Computed values

- second transition state in the aqueous cleavage of the Sn-O bond of Sn(OH)3-OSn(OH)3 (a cluster model of SnO2) by oxalic acid, 3 further explicit waters, etchant at 1 mol/L, a path on which the metal first binds the new group; at this point: Sn-O forms: B3LYP-D4/C-PCM tin–oxygen separation along the bond to the leaving group 2.105 angstrom, magnitude of the imaginary frequency ν‡ 73 cm^-1, length of the forming Sn–O bond 3.009 angstrom, entering group–reaction centre–leaving group angle 60 deg
- the first intermediate in the aqueous cleavage of the Sn-O bond of SnF3-OSi(OH)3 (a cluster model of a silicate of Sn) by H3PO4, 3 further explicit waters, etchant at 1 mol/L, a path on which the metal first binds the new group; at this point: with the bond whole and a new group other than water on the metal: B3LYP-D4/C-PCM tin–oxygen separation along the bond to the leaving group 2.003 angstrom